surface step CH$_{3}$C(C)CC(CH)CH$_{2}$* + O* → CH$_{2}$C(C)CC(CH)CH$_{2}$* + OH* on the (10-15) face of ruthenium
functional: harmonic transition-state theory on rev-vdW-DF2
remark: this method missed its lab check on barriers
log10 of the site-normalized forward rate constant in s⁻¹ at unit coverages, 200 °C: 1.8
log10 of the site-normalized forward rate constant in s⁻¹ at unit coverages, 300 °C: 3.6
log10 of the site-normalized forward rate constant in s⁻¹ at unit coverages, 400 °C: 4.9
log10 of the reverse rate constant in s⁻¹ at 300 °C, per site at unit coverages: 4.3

elementary step CH$_{3}$C* + * → CH$_{2}$C* + H* on Mo(111)
functional: harmonic transition-state theory on rev-vdW-DF2
remark: this method missed its lab check on barriers
log10 k$_{fwd}$ (s⁻¹) at 200 °C: 10.4
log10 k$_{fwd}$ (s⁻¹) at 300 °C: 10.8
log10 k$_{fwd}$ (s⁻¹) at 400 °C: 11.1
log10 of the reverse rate constant in s⁻¹ at 300 °C, per site at unit coverages: 7.2